First-principles data

r2SCAN predicts that the TiU2(10-11) surface in No. 191 (U-terminated, with Ti beneath) has a work function of 3.77 eV.
r2SCAN gives the (10-10) surface of SrNi3Ge2 in P63/mmc (ending in SrNi over NiGe) a work function of 2.75 eV.
r2SCAN predicts that the beta-niobium hemicarbide(10-10) surface (terminated by a half layer of Nb2C, with Nb2C beneath) has a work function of 3.28 eV.
r2SCAN predicts that the B2 BePd(110) surface in No. 221 (BePd-terminated, with BePd beneath) has a work function of 5.07 eV.
r2SCAN gives the (100) surface of Mn2Ga5 in P4/mbm (ending in Mn over Ga) a work function of 4.20 eV.
r2SCAN predicts that the (10-11) surface of Cr2AlC MAX phase in P63/mmc (ending in Cr over C) has a work function of 4.09 eV.
r2SCAN gives the CsCl-type ZnYb(110) surface (ZnYb-terminated, with ZnYb beneath) a work function of 3.24 eV.
r2SCAN predicts that the (001) surface of Fe2MnGa in P4/mmm (ending in MnGa over 2 Fe) has a work function of 4.61 eV.
r2SCAN gives the marcasite-type cobalt diarsenide(100) surface (As-terminated, with Co beneath) a work function of 4.88 eV.
r2SCAN gives the BiAg3Ca4(0001) surface in No. 166 (Ca-terminated, with Bi beneath) a work function of 2.12 eV.
r2SCAN predicts that the (001) surface of VCr2AlB4 in Pmmm (ending in Cr over B) has a work function of 4.08 eV.
r2SCAN gives the C15 Ni2Hf(111) surface (Hf-terminated, with Ni beneath) a work function of 4.20 eV.
r2SCAN gives the Mo5TiSi2(001) surface in No. 115 (Ti-terminated, with Mo2Si beneath) a work function of 3.55 eV.
r2SCAN gives the (110) surface of MgCo2S4 in Fd-3m (ending in MgCoS2 over S) a work function of 5.10 eV.
r2SCAN predicts that the (0001) surface of HfCo6Ge6 in P6/mmm (ending in 2 Ge over Ge) has a work function of 5.02 eV.
r2SCAN gives the (001) surface of LaMnIrSi2 in I-4m2 (ending in Si over MnIr) a work function of 4.67 eV.
r2SCAN predicts that the cubic Laves phase Ir2Gd(111) surface (terminated by a half layer of Gd, with 3 Ir beneath) has a work function of 3.01 eV.
r2SCAN predicts that the Co2Y3Ge4(100) surface in No. 12 (Y-terminated, with Ge beneath) has a work function of 3.11 eV.
r2SCAN+rVV10 predicts that the (10-11) surface of EuIn2P2 in P63/mmc (ending in half a plane of EuIn2 over In) has a work function of 3.57 eV.
r2SCAN gives the α-trigermanium tetranitride(10-10) surface (terminated by 2 Ge, with N beneath) a work function of 6.15 eV.
r2SCAN predicts that the Pd5YAs(101) surface in No. 123 (terminated by a half layer of Pd, with Pd and Pd beneath) has a work function of 4.22 eV.
r2SCAN predicts that the (110) surface of SrRh2 in Fd-3m (ending in half a plane of Rh over SrRh) has a work function of 3.36 eV.
r2SCAN predicts that the Al2Pd2La(001) surface in No. 129 (Pd-terminated, with 2 Al beneath) has a work function of 4.10 eV.
r2SCAN predicts that the Rh3SmC(111) surface in No. 221 (terminated by a half layer of C, with SmRh3 beneath) has a work function of 4.26 eV.
r2SCAN gives the Al2Ag3La(10-10) surface in No. 191 (Al-terminated, with 2 Ag beneath) a work function of 4.31 eV.
r2SCAN gives the Ho5Ge3C(10-10) surface in No. 193 (Ge-terminated, with Ho beneath) a work function of 4.81 eV.
r2SCAN gives the Zn5Sc4Y(110) surface in No. 123 (Zn5Sc4Y-terminated, with Zn5Sc4Y beneath) a work function of 3.82 eV.
r2SCAN gives the (001) surface of CoGe2 in Cmce (ending in 2 Ge over Ge) a work function of 4.71 eV.
r2SCAN gives the AlIn3Sc4(100) surface in No. 123 (In3Al-terminated, with 4 Sc beneath) a work function of 4.20 eV.
r2SCAN gives the CuPt4La2Si3(001) surface in No. 115 (Si-terminated, with 2 Pt beneath) a work function of 4.73 eV.
r2SCAN gives the CaCu5-type Fe5Th(10-11) surface (terminated by a half layer of Fe, with Fe and ThFe2 beneath) a work function of 3.87 eV.
r2SCAN predicts that the (11-20) surface of ScCo3B2 in P6/mmm (ending in ScCoB2 over 2 Co) has a work function of 3.58 eV.